| crystal | space group | case | theory | remark | result | experiment |
|---|---|---|---|---|---|---|
| CdZnSSe | Pmm2 | N substituting for S, 1 in 8 | PET-OMat-S+D3(BJ) (machine-learned potential) | - | substitution energy 2.77 eV | - |
| BC8 C | - | substitutional aluminum impurity, substitution level 1/32 | MACE-MPA-0+D3(BJ) (machine-learned potential) | - | substitution energy 3.02 eV | - |
| orthorhombic Ta2TiC3 | Immm, orthorhombic | - | PBE | doubtful: it includes the strain energy of another functional's geometry | energy of mixing from TaC and TiC in the Fm-3m structure -61.36 meV/atom | - |
| Sn3Ge6Se4S2Te3 | Cm | - | PBE | doubtful | hole mass (harmonic mean over directions) 0.200 m_e | - |
| trigonal Zn3SSeTe | P3m1, trigonal | - | PBE0@PBE | - | theoretical band gap 2.05 eV | - |
| D0c Pt3Al | - | (101) surface plane, film 6.7 angstroms in thickness | PBE | doubtful: it includes the strain energy of another functional's geometry | surface energy 1.65 J/m² | - |
| hcp Rh | - | (0001) surface plane, film 11.0 angstroms in thickness | PBE | - | work function 5.21 eV | Rh (fcc, Fm-3m): work function = 4.98 eV (298 K) |
| ordered GaTe0.5Se0.5 | - | neutral gallium-site vacancy (next to 1 Ga and 3 Se) in a sheet, 36-site supercell | PBE | doubtful | work function 4.97 eV | - |
| monoclinic PdPtGe | Pm, monoclinic | - | vdW-DF-C09 | - | density of states within about 0.4 eV of the Fermi level 0.237 states/eV per atom | - |
| CaCuP | P63/mmc | neutral Ca vacancy, 24-atom cell, from the pure elements | LDA | doubtful: it includes the strain energy of another functional's geometry | formation energy 3.88 eV | - |
| hexagonal CsLuS2 | P63/mmc, hexagonal | - | HSE06 | - | theoretical widest gap near the Fermi level 3.063 eV; theoretical gap between filled and empty levels 3.063 eV | - |
| YLuNb2O8 | P1 | - | PBEsol | doubtful | hole mass (harmonic mean over directions) 2.401 m_e | - |
| NaZnP | P4/nmm | (100) surface, 6.0 Å film | PBE+D3 | - | electron affinity 3.15 eV | - |
| rhombohedral YZnPO | R-3m, rhombohedral | - | MACE-MPA-0 (machine-learned potential) | - | volume 16.9 Å³ per atom | - |
| rock-salt HfC | Fm-3m, cubic | boron at the carbon position, substitution level 1/16 | PBE | - | lattice constant a 4.662 Å; mean distance from the doped site to its 6 nearest neighbours 2.364 Å; change in volume per atom 0.640 % | - |
| NiTi | - | (010)-cut slab, ca. 10 Å thick, outermost nickel exchanged for palladium | LDA (VWN) | - | density of states within about 0.2 eV of the Fermi level 1.302 states/eV per atom | - |
| rhombohedral TaMoS2Se2 | R3m, rhombohedral | chlorine at the selenium position (next to 3 Mo), substitution level 1/8 | PBE+D3(BJ) | - | substitution energy 0.35 eV | - |
| SnSi2Ge3 | Imm2 | (010) surface, 6.1 Å film, hydrogen-capped | r²SCAN | - | electron affinity 3.14 eV | - |
| ordered Sn0.4Ge0.6S1.4Se0.6 | - | isolated sheet | PBE | doubtful: it includes the strain energy of another functional's geometry | energy of mixing from Sn5S7Se3 and Ge5S7Se3 as such sheets 18.55 meV/atom | - |
| monoclinic ordered Ga0.25Al0.75As | C2/m, monoclinic | selenium at the arsenic position (next to 3 Al and 3 Ga), 25% Se-doped, under -1.2% (11-20) epitaxial strain | PBE | - | density of states within about 0.4 eV of the Fermi level 0.183 states/eV per atom | - |
| monoclinic ZrO2 | - | (010) surface plane, film 5.2 angstroms in thickness | LDA | - | surface energy 2.72 J/m² | ZrO2 (monoclinic, P21/c): mean surface energy = 3.4 J/m² (surface enthalpy, anhydrous surface, averaged over facets, calorimetry on nanoparticles) |
| delta′-Ti2N | I41/amd, tetragonal | (100) surface plane, film 6.2 angstroms in thickness | r²SCAN | - | density of states within about 0.2 eV of the Fermi level 0.462 states/eV per atom | - |
| trigonal ordered W0.5Mo0.5S0.5Te1.5 | P3m1, trigonal | - | r²SCAN | - | theoretical widest gap near the Fermi level 0.257 eV; theoretical gap between filled and empty levels 0.257 eV | - |
| monoclinic HfSnS3Se | Cm, monoclinic | isolated sheet, 1-layer-thick film | PBE+D3(BJ) | - | cleavage energy 0.34 J/m² | - |